First-principles data

[HSE06] monoclinic hafnium oxide in P2_1/c, #14, pair made of a Ta atom occupying a Hf lattice site and an Al atom occupying a Hf lattice site, global-minimum configuration found for each charge state (remark: the pair may not be bound; the supercell may bias an open shell's anisotropy; its two charges lie on unlike sites or axes; not checked against measurements): CTL (-1/-2) referenced to the valence band edge, cell volume changed hydrostatically by -1.5% = 5.448 eV, CTL (-1/-2) referenced to the valence band edge, cell volume changed hydrostatically by +1.5% = 5.317 eV, (-1/-2) charge transition level above the VBM at -2% biaxial strain in the (001) plane = 5.563 eV, (-1/-2) charge transition level above the VBM at +2% biaxial strain in the (001) plane = 5.200 eV, thermodynamic transition level ε(-1/-2) relative to the valence band maximum, uniaxial stress along [100] giving -1% strain = 5.448 eV, thermodynamic transition level ε(-1/-2) relative to the valence band maximum, uniaxial stress along [100] giving +1% strain = 5.301 eV
[r²SCAN+rVV10] B1 CaO with 8 substitutional Zn on the Ca sublattice per 16-formula-unit supercell, single stress-free SQS cell, P1 (remark: not checked against measurements): computed band gap = 2.72 eV
[r²SCAN] layered hexagonal Al0.75Sc0.25N, held flat, with Hf substituted on 6.25% of cation sites and 2.08% of cation sites left vacant for charge compensation, pinned to the wurtzite polymorph's (0001) surface mesh, biaxial in-plane strain of +2%, cation disorder from a single Al32Sc12Hf3N48 SQS (remark: not checked against measurements): energy relative to the wurtzite film = 107.7 meV per formula unit
[DD-PBE0 on HSE06 geometries] ZB indium phosphide, pair made of a P-on-In antisite defect and a C atom occupying a P lattice site, charge 0, spin 1/2, about Cs symmetry, nucleus: In with 4 P at 2.56 to 2.58 Å, 2.58 Å from the atom with the most spin: local spin population from Voronoi analysis = 0.039 electrons
[HISS] zinc-blende GaAs in F-43m, Pd on Ga's site, net spin 2 μB at charge -1 and 1 μB at charge -2 (remark: the spin is unsure; such values missed their lab check): PL FWHM (0 K, electron capture, initial charge -1) = 0.11 eV, emission FWHM at 0 K for hole capture in charge state -2 = 0.11 eV
[r²SCAN] AlP (F-43m) with Se on 1.56% of the P sites (3.8×10²⁰ cm⁻³), periodic array of neutral dopants, at the undoped r2SCAN lattice (remark: not checked against measurements): mean lattice strain Δa/a on cell relaxation = 0.021 %, linear lattice dilation per unit dopant density = 0.55 Å3, computed band gap change due to dopant-induced lattice strain alone = 0.001 eV
[RPBE-D3(0) on r²SCAN+rVV10 geometries] single Xe atom on suspended graphene containing a hexavacancy (one C6 ring removed), at the saddle point for passage through the sheet: size of the largest atomic magnetic moment antiparallel to the main moment, integrated over its PAW sphere = 0.49 Bohr magnetons, magnitude of the largest atomic moment in its PAW sphere = 0.49 Bohr magnetons
[HSE06] monoclinic zirconia in P2_1/c, #14, pair made of F at an interstitial site and a Cl atom occupying an O lattice site, global-minimum configuration found for each charge state (remark: not checked against measurements): algebraically smallest eigenvalue of P_ij, the elastic dipole tensor, in the +2 charge state with E_F at the valence-band edge (positive if the crystal expands) = 8.2 eV, intermediate principal value of the force dipole tensor (elastic dipole, positive for dilation of the crystal) in the +2 charge state, E_F at the valence band top = 16.3 eV, elastic dipole tensor, max. principal value (q = +2, E_F at VBM, > 0 for expansion) = 28.3 eV
[r²SCAN+rVV10] MFM capacitor at 0 V (ferroelectric: tetragonal P4mm PbTiO3 (001), both electrodes: Pt (001)), 17 cation planes thick, ending in TiO2, fcc Pt strained to fit the film, abrupt single-domain model, with Al in place of all the outermost cations at its top interface, polarized toward the top interface, at the interface that the polarization points toward (remark: not checked against measurements): N_contacts/A for O(film)–Pt(electrode) = 13.3 per nm², shortest O(film)–Pt(electrode) distance = 2.25 Å, average O(film)–Pt(electrode) bond length = 2.25 Å, N_contacts/A for Al(film)–Pt(electrode) = 26.6 per nm², shortest Al(film)–Pt(electrode) distance = 2.94 Å, average Al(film)–Pt(electrode) bond length = 2.94 Å
[HSE06 on r²SCAN geometries] amorphous ternary oxide containing indium and zinc in a mole ratio of 1 to 1, O atom (bonded to 2 In and 2 Zn; 3.97 Å from the defect) at an O vacancy holding one H (charge +1; as H on metal; the missing O was bonded to 3 In and 1 Zn; nearest metals Zn at 1.8 Å, In at 2.2 Å, In at 2.3 Å, In at 2.8 Å and In at 2.9 Å) (remark: such values missed their lab check; a learned potential made the glass): ¹⁷O C_Q = 2.92 MHz
[r²SCAN] non-crystalline In–Ga–Zn oxide with [In]:[Ga]:[Zn] = 3:1:1, In atom (bonded to 6 O at 2.08 to 2.50 Å), undefected host, quenched structure no. 6 (remark: such values missed their lab check, which had only other elements; a learned potential made the glass): C_Q (e²qQ/h) of ¹¹⁵In = -183 MHz, η_Q = 0.39
[RPBE//rev-vdW-DF2] atomic H adsorbed on Co/Si-terminated CoSi(100) precovered with 2.6 acac per nm², 1.56 nm² cell, acac: acetylacetonate (remark: the same calculation in rev-vdW-DF2 missed its lab check on clean surfaces; the clean surface's cell may differ in width): adsorption energy difference from the bare surface (positive if weaker) = 0.13 eV